{"formula": "bare (100) face of TiN vs. amorphous SiO2 with 4.1 OH per nm²", "case": "initial uptake of RuO4 after the inhibitor (dimethylamino)trimethylsilane (100 Pa; a full layer wherever it stays), precursor at 10 Pa", "xc": "transition-state theory on optB88-vdW//r2SCAN+rVV10 (no better than guessing on published processes)", "remark": "r2SCAN+rVV10 missed its lab check on sticking probabilities; first steps on ideal surfaces, not a film's selectivity; one patch of a glass that a learned potential made; the slab has a lower form; this approach missed its lab check on selectivity; uptake on SiO2 may be too high; uptake on TiN(100) may be too high", "log₁₀ of the uptake selectivity ratio, TiN(100) over SiO2, at 150 °C": 12.8, "log₁₀ of the uptake selectivity ratio, TiN(100) over SiO2, at 250 °C": 11.5}